Computed values

substitutional P on one S site with an adjacent S vacancy on the opposite side of free-standing monolayer 2H-MoS2
functional: HSE06
remark: such sites, shapes and spins missed their lab check
μ_spin, net, at charge +1: 0.0 μB
shortest P–Mo bond length, charge state +1: 2.26 Å
net Bader charge of P in the +1 charge state: -0.54 e
μ_spin, net, at charge 0: 1 μB
shortest P–Mo bond length, charge state 0: 2.33 Å
net Bader charge of P in the 0 charge state: -0.50 e

aqueous complex formation ([Fe(H2O)6]^2+ + NO3^- = [Fe(NO3)(H2O)5]^+ + H2O), ligand, in any protonation state: nitrate
functional: ωB97M-V/SMD//B3LYP-D4 with no outer waters
remark: this method missed its lab check; the method's mean absolute error on like measurements is 8.1 log units
log₁₀ K_bind (25 °C): 1.6
standard free energy of reaction (ΔG°_r, 25 °C): -9.1 kJ mol⁻¹

(20-21) twin boundary in WC-type TaN
functional: r²SCAN
remark: not checked against measurements; a lower structure may exist
work of separation (W_sep): 3.75 J/m2

hydroxylated α-cristobalite SiO2(101) with 4.9 single silanols per nm², reaction O-SiH2(NEt2)* + H2O + H2O → O-SiH2(OH)* + HNEt2 + H2O (co-reactant's ligand exchange; following O-H* + SiH2(NEt2)2 → O-SiH2(NEt2)* + HNEt2; the grafted Si is bonded to one O of the surface), 1.63 nm² surface cell
functional: r2SCAN+rVV10
difference in zero-point energy between the transition state and the adsorbed state: -0.08 eV
zero-point vibrational energy (ZPVE) correction to the TS energy, relative to the separated reactants: 0.13 eV
zero-point correction to the co-adsorption energy of both molecules before reaction: 0.21 eV
zero-point energy correction to the reaction energy from the separated reactants to the separated products: 0.10 eV

stack of SiO2 on 3C-SiC(001), interface number 1
functional: HSE06
remark: one small model of the interface; this method missed its lab check
valence band offset (VBM of 3C-SiC less that of amorphous SiO2): 2.13 eV
conduction band offset (CBM of amorphous SiO2 less that of 3C-SiC): 3.12 eV

(111) slab in vacuum with 5 cation layers cleaved from bulk cubic HfO2 (space group P-43m), at -6% biaxial strain, bare, held to its symmetry
functional: one-shot HSE06 on r2SCAN+rVV10 orbitals and geometries
remark: not checked against measurements; keeps its phase only while its symmetry is held; the k-mesh can miss a band edge
E_vac − E_CBM(bulk) at the positive polar face: 2.15 eV
E_ea relative to the bulk conduction-band edge (negatively polarised face): 2.46 eV

fluorite CaF2, point defect V_F, lowest-energy configuration for each charge state
functional: r²SCAN
remark: not checked against measurements
relaxation volume ΔV_rel of the 0 charge state: 1.1 Å^3

amorphous Al2O3 with 7.2 OH per 100 Å² of surface, Mo(CO)6 adsorbed on a full inhibitor layer of bis(dimethylamino)dimethylsilane (bound by SiMe2(NMe2)2 + H* → SiC4H12N* + C2H7N; 1.8 per nm²), less one molecule per cell,, 1.11 nm² supercell
functional: HSE06-D3(BJ)//r2SCAN+rVV10
remark: not checked against measurements; one patch of a glass that a learned potential made; the slab has a lower form
molecular adsorption energy (negative if bound): -0.86 eV